Calculated properties

Calculations on Al4Sb2O9 (Pbam) with HSE yield a calculated smallest direct gap of 4.22 eV.